Computed values

r²SCAN run on additional H atom in a-W36Si14N50, in one cell, at the most stable site, with nearby atoms N 1.03, Si 2.31, W 2.59 Å away (remark: a learned potential made the glass) finished: H vibrational frequency (frozen host, lowest of three modes) = 501 cm^-1, rigid-host ν_vib(H) for the middle of the three modes = 1044 cm^-1, vibration frequency of the stiffest of the three hydrogen modes in a static host = 3279 cm^-1
rev-vdW-DF2 run on adatom of hydrogen on the (100)-oriented copper surface, the most weakly bound atom of an adsorbed layer of 15.4 H atoms/nm² (9 per cell), with the others left on the surface, most stable site finished: H vibrational frequency (lowest of three modes, frozen lattice) = 528 cm^-1, middle of three vibrational eigenfrequencies with only the H atom free to move = 727 cm^-1, highest of three vibrational eigenfrequencies with only the H atom free to move = 728 cm^-1
rev-vdW-DF2 run on atomic H on the Si-terminated PtSi(011) surface, axes b < a < c, the most weakly bound atom of an adsorbed layer of 10.1 H atoms/nm² (8 per cell), with the others left on the surface, most stable site (remark: metastable, as a structure with two adatoms bonded lies lower) finished: H vibrational frequency (lowest of three modes, frozen lattice) = 470 cm^-1, middle of three vibrational eigenfrequencies with only the H atom free to move = 532 cm^-1, highest of three vibrational eigenfrequencies with only the H atom free to move = 1939 cm^-1